Computed values

Formula; Symmetry; Case; Method; Result
GaIn3O6; Ia-3, cubic; electron transport; r2SCAN + SOC; "thermopower at 900 K for a doping level of 1e+18 cm⁻³ -440 μV K⁻¹; thermopower at 900 K for a doping level of 1e+19 cm⁻³ -247 μV K⁻¹; thermopower at 900 K for a doping level of 1e+20 cm⁻³ -92 μV K⁻¹"
Cs3CdH5; I4/mcm; holes; HSE06 + SOC; "thermopower at 900 K for a doping level of 1e+18 cm⁻³ 620 μV K⁻¹; thermopower at 900 K for a doping level of 1e+19 cm⁻³ 422 μV K⁻¹; thermopower at 900 K for a doping level of 1e+20 cm⁻³ 232 μV K⁻¹; thermopower at 900 K for a doping level of 1e+21 cm⁻³ 74 μV K⁻¹"
TlScS2; P63/mmc; holes; HSE06 + SOC; "thermopower at 900 K for a doping level of 1e+18 cm⁻³ 525 μV K⁻¹; thermopower at 900 K for a doping level of 1e+19 cm⁻³ 329 μV K⁻¹; thermopower at 900 K for a doping level of 1e+20 cm⁻³ 147 μV K⁻¹"
CaAg4F6; P1; electrons; HSE06 + SOC; "thermopower at 900 K for a doping level of 1e+18 cm⁻³ -564 μV K⁻¹; thermopower at 900 K for a doping level of 1e+19 cm⁻³ -367 μV K⁻¹; thermopower at 900 K for a doping level of 1e+20 cm⁻³ -180 μV K⁻¹"